DFT results

We ran DFT-r2SCAN on CsCl-type YPd and found that its formation enthalpy is -0.91 eV per atom. Experiment gives YPd (phase not stated) a formation enthalpy of -190 kJ/mol (298 K, high temperature calorimetry).
When Mg2ZnS2Te in P3m1 is calculated with DFT-PBEsol, the formation enthalpy is -0.93 eV per atom.
We ran SCAN on cubic WRhCoCu in F-43m, no. 216 (remark: doubtful: it includes the strain energy of another functional's geometry) and found that its formation enthalpy is 0.03 eV per atom.
When cubic AgZn5 in F-43m, no. 216 is calculated with PBEsol+D3(BJ) (remark: doubtful: it includes the strain energy of another functional's geometry), the formation enthalpy is 0.04 eV per atom.
When orthorhombic Ga2Al4P3Sb3 in Pmm2, no. 25 is calculated with DFT-r2SCAN, the formation enthalpy is -0.38 eV per atom.
When trigonal PbSi5C3Ge3 in P3m1, no. 156 is calculated with DFT-PBEsol, the formation enthalpy is 0.23 eV per atom.
When La4Y2C3Se3 in C2/m is calculated with DFT-r2SCAN, the formation enthalpy is -1.30 eV per atom.
When NaLi2Ba3SbBi2 in Imm2 is calculated with DFT-r2SCAN (remark: doubtful: it includes the strain energy of another functional's geometry), the formation enthalpy is -0.99 eV per atom.
We ran vdW-DF2 on B4PAsSb2 in Amm2 and found that its formation enthalpy is 0.26 eV per atom.
When orthorhombic Mg3In2Sn3 in Immm, no. 71 is calculated with PET-OMAD-S (machine-learned potential), the formation enthalpy is -0.11 eV per atom.
When orthorhombic TaNbAl6 in Cmmm, no. 65 is calculated with DFT (LDA) (remark: doubtful: it includes the strain energy of another functional's geometry), the formation enthalpy is -0.39 eV per atom.
When Co5Ni3Cu2 in Amm2 is calculated with DFT-r2SCAN (remark: doubtful: it includes the strain energy of another functional's geometry), the formation enthalpy is 0.07 eV per atom.
When VPdGa in P63/mmc is calculated with PET-OMat-S (machine-learned potential) (remark: not the ground state), the formation enthalpy is -0.35 eV per atom.
When tetragonal YCo2P2 in I4/mmm, no. 139 is calculated with DFT (LDA), the formation enthalpy is -1.20 eV per atom.
We ran TM on rhombohedral CuInGe2O6 in R3, no. 146 (remark: doubtful: it includes the strain energy of another functional's geometry) and found that its formation enthalpy is -1.51 eV per atom.
When rhombohedral RbK4AuAs2 in R-3m, no. 166 is calculated with DFT-PBEsol, the formation enthalpy is -0.42 eV per atom.
When triclinic InGaTeS5 in P1, no. 1 is calculated with DFT-r2SCAN (remark: doubtful: it includes the strain energy of another functional's geometry), the formation enthalpy is -0.44 eV per atom.
We ran PET-OMat-S (machine-learned potential) on orthorhombic TaV2Ni6Zn3 in Cmmm, no. 65 and found that its formation enthalpy is -0.24 eV per atom.
When trigonal VTaCSe2 in P3m1, no. 156 is calculated with HSE06+D3(BJ), the formation enthalpy is -0.83 eV per atom.
When rhombohedral Zr6O3N in R32, no. 155 (R32-type order, 50% pairs of dissimilar atoms) is calculated with DFT-r2SCAN, the formation enthalpy is -2.16 eV per atom.
When tetragonal CaNi2AlGa in I-4m2, no. 119 is calculated with AM05 (remark: doubtful: it includes the strain energy of another functional's geometry), the formation enthalpy is -0.33 eV per atom.
We ran DFT-r2SCAN on monoclinic Ti4InGa in C2/m, no. 12 and found that its formation enthalpy is -0.29 eV per atom.
We ran DFT-HSE06 on Co5Ni7 in Cmmm and found that its formation enthalpy is -0.10 eV per atom.
When AuSn in P21/m is calculated with WC (remark: doubtful: it includes the strain energy of another functional's geometry), the formation enthalpy is -0.20 eV per atom. As measured, AuSn (hexagonal, P63/mmc) has a formation enthalpy of -30.5 kJ/mol, or -0.158 eV/atom (298 K).
When orthorhombic Cs4Ge2Cl4IBr3 in Amm2, no. 38 is calculated with DFT-HSE06 (remark: doubtful: it includes the strain energy of another functional's geometry), the formation enthalpy is -1.48 eV per atom.
When Cr3NiN in P-4m2 is calculated with DFT-PBEsol, the formation enthalpy is -0.24 eV per atom.
We ran r²SCAN+D3(BJ) on Al8P7As in Fmm2 (remark: doubtful: it includes the strain energy of another functional's geometry) and found that its formation enthalpy is -0.72 eV per atom.
We ran PET-OMat-S (machine-learned potential) on monoclinic K2BaCd2Se4 in C2/m, no. 12 and found that its formation enthalpy is -1.14 eV per atom.
When CoNiAgAl3 in I4/mmm (I4/mmm order with 80% unlike pairs) is calculated with PET-OMat-S (machine-learned potential), the formation enthalpy is -0.43 eV per atom.
We ran DFT-r2SCAN on tetragonal TiCoAl2 in P4/mmm, no. 123 and found that its formation enthalpy is -0.49 eV per atom.
We ran PET-OMat-S (machine-learned potential) on tetragonal Ag2NiSn in P4/nmm, no. 129 and found that its formation enthalpy is -0.03 eV per atom.
When trigonal Ca2PbBr6 in P-31m, no. 162 is calculated with PET-OMat-S+D3(BJ) (machine-learned potential), the formation enthalpy is -1.95 eV per atom.